{"compound": "MgNi₂In(10-10)", "space_group": "P6₃/mmc", "system": "7.4 Å thick film", "method": "HSE06 hybrid DFT", "remark": "doubtful: it includes the strain energy of another functional's geometry", "surface energy [J/m^2]": 1.63}
{"compound": "Ti₂TaSi₂(100)", "space_group": "P4/mbm", "system": "10.0 Å thick film", "method": "r2SCAN meta-GGA", "surface energy [J/m^2]": 2.83}
{"compound": "AuAsTe(010)", "space_group": "Cm", "system": "6.0 Å thick film", "method": "HSE06 hybrid DFT", "remark": "doubtful: it includes the strain energy of another functional's geometry", "surface energy [J/m^2]": 0.29}
{"compound": "Na₂Li₂SrP₂(11-20)", "space_group": "R-3m", "system": "6.6 Å thick film", "method": "rev-vdW-DF2", "EA [eV]": 3.10}
{"compound": "Y₃ScIr₄", "space_group": "P4/mmm", "system": "neutral iridium antisite on the scandium site (Ir_{Sc}), vs. pure elements, 32 atoms/cell", "method": "HSE06 hybrid DFT", "remark": "doubtful: it includes the strain energy of another functional's geometry", "E_f [eV]": 4.19}
{"compound": "Hf₂TlC", "space_group": "P6₃/mmc", "method": "vdW-DF-C09", "mean density of states in a window of roughly ±0.4 eV centred on EF [states/eV per atom]": 0.274}
{"compound": "NaCaIrH6", "space_group": "F-43m", "system": "neutral H interstitial, 72-atom cell", "method": "r2SCAN meta-GGA", "greatest distance moved by any host atom [Å]": 0.853}
{"compound": "lanthanum titanium trioxide(100)", "space_group": "C2/m", "system": "13.1 Å thick film", "method": "optB86b-vdW", "remark": "doubtful: it includes the strain energy of another functional's geometry", "surface energy [J/m^2]": 0.68}
{"compound": "Cd₄Hg₃Te₇", "space_group": "Imm2", "system": "neutral vacancy on the cadmium sublattice (V_{Cd}) (site 3 of 4), vs. pure elements, 28 atoms/cell", "method": "HSE06 hybrid DFT", "remark": "doubtful: it includes the strain energy of another functional's geometry", "E_f [eV]": 3.32}
{"compound": "Ga₅Al₂P₃Sb₄", "space_group": "Cm", "system": "germanium replacing gallium (Ge_{Ga}) (site 3 of 5), 1/15 substitution", "method": "HSEsol", "remark": "doubtful", "net magnetic moment of the simulation cell (spin only) [μ_B]": 0.500, "maximum site-projected spin moment [μ_B]": 0.022}
{"compound": "PtNi₆(11-20)", "space_group": "R-3m", "system": "3.8 Å thick film", "method": "DFT (PBEsol)", "surface energy [J/m^2]": 2.47}
{"compound": "Ba₂RhNi₂(11-20)", "space_group": "R-3m", "system": "8.5 Å thick film", "method": "DFT (PBEsol)", "surface energy [J/m^2]": 0.86}